Calculated properties

We ran optB88-vdW+U on chalcopyrite copper gallium sulfide (+1.5% (001) biaxial strain) and found that its calculated min. direct gap is 1.292 eV. Experiment gives unstrained CuGaS2 (chalcopyrite, I-42d) a band gap of 2.4 eV (direct).